Calculated properties

regular Si-Si bond with added F near the interface of Si₄O₅N₂ on Si(001), d_int = 0.1 Å (in a-Si₄O₅N₂, from interface #2) by DFT-HSE06 (remark: one site in one model; a lower state of another sort isn't counted; not checked against measurements) → binding energy (positive = bound) relative to interstitial F located 5.3 Å into the Si, with the Fermi level at the Si valence band maximum 0.67 eV